crystal, space group, case, method, remark, result
Sr2Ag3ZnAl4, No. 21, "lithium at the silver position (4-fold site), 1 of 9 replaced", HSE06, -, substitution energy 0.32 eV
(10-10)-oriented MgScCu2 surface, No. 194, 7.6 Å thick layer, PBEsol, -, work function 3.84 eV
MgAg5Ga6, C2/m, "neutral Mg-on-Ag antisite (next to 6 Ag and 6 Ga), 36-atom cell", HSE06, -, density of states within about 0.4 eV of the Fermi level 0.292 states/eV per atom
(110)-oriented NiSn6Bi surface, No. 12, 3.4 Å thick layer, PBEsol, -, computed band gap 0.00 eV
MgYZn, No. 157, "aluminum at the magnesium position, 1 of 9 replaced", r2SCAN, -, lattice constant a 7.502 Å; lattice constant c 4.102 Å; mean distance from the doped site to its 12 nearest neighbours 3.120 Å; change in volume per atom -1.401 %
Y6Sb2AsTe3, No. 2, "neutral missing yttrium atom (next to 3 Sb and 3 Te), 36-atom supercell", HSE06, -, density of states within about 0.4 eV of the Fermi level 0.285 states/eV per atom
Mn12SiGe3, Pm-3m, -, r2SCAN, "doubtful: the cells may be in different spin or electronic states, so their differences needn't come from the stated change", net magnetic moment 1.79 μB per atom
In3GaTeSe3, No. 31, "neutral selenium on the gallium site, 32-atom supercell", DD-r²SCANH, -, computed widest gap near the Fermi level 1.248 eV; computed gap between filled and empty levels 1.248 eV; net spin moment of the cell 1 μB; largest spin moment on one atom 0.442 μB